Simulation summary

compound, symmetry, case, method, result
SrLaAgS2Te, Cmcm, "neutral Te vacancy, 36-atom cell, from the pure elements", SevenNet-0 (machine-learned potential), ΔEf 2.06 eV
Sn2Sb2STe4, "P-3m1, no. 164", "selenium-for-tellurium substitution (Se_{Te}) (6-fold site), substituted fraction x = 1/16", TPSSh, theoretical widest DOS gap near the Fermi level EF 0.425 eV; theoretical energy gap between occupied and unoccupied states 0.425 eV